Compound	Symmetry	System	Theory	Heat of formation [eV atom⁻¹]	expt.
Mo4AlN8	P-1	non-spin-polarized	r²SCAN	-0.5	-
MgGeAs2	P2_12_12_1	-	r²SCAN+rVV10	-0.3	-
AgFe2Ge	P-3	-	r²SCAN	0.0	-
MnInO5B	P2_1/c	-	r²SCAN+U	-2.2	-
Mn20Li7O40	P1	-	r²SCAN+U	-2.0	-
ZnSrS2	P4/mbm	-	r²SCAN	-1.5	-
YCoHfN3	Pmmn	-	r²SCAN	-1.4	-
LaAgRuO4	Pmc21	-	r²SCAN+U	-1.8	-
CrY6Ge	Amm2	-	r²SCAN	-0.2	-
Li2B4O7	I4_1cd	-	r²SCAN	-2.6	formation enthalpy = -804 kcal/mol (298 K)
Ga2ZnSiO6	P2_1/c	-	r²SCAN	-2.2	-
HfIn2O5	P-1	-	r²SCAN	-2.5	-
MgCuCsF6	Cm	-	r²SCAN+U	-2.7	-
AlNi2BiO6	P2_1	-	r²SCAN+U+rVV10	-1.7	-
OsCr2O6	P4_2/mnm	-	r²SCAN	-1.9	-
V2TiN3	P-3m1	-	r²SCAN	-1.5	-